| formula | space group | functional | atomic volume [Å^3/atom] |
|---|---|---|---|
| PdTlAs | P4/nmm | r²SCAN | 23.5 |
| Ga4Sb3N | P-43m | r²SCAN | 23.5 |